Computed values

When BaCs₂I₄(0 1 0) in C2/m, No. 12 (10.1 Å thick film) is calculated with GGA-PBEsol, the EA is 2.11 eV.
We ran PET-OMAD-S (machine-learned potential) on BiSTe(0 1 0) in C2/m, No. 12 (4.3 Å thick film) and found that its surface energy γ is 0.26 J m-2.
When O₄TaY(1 0 0) in Pmn2₁, No. 31 (3.5 Å thick film) is calculated with r2SCAN meta-GGA, the EA is 1.97 eV.
We ran r2SCAN meta-GGA on Pd₂Te₃ in R3̄c, No. 167 and found that its density of electronic states g(E) within roughly 0.2 eV on either side of the Fermi level is 0.480 states/eV per atom.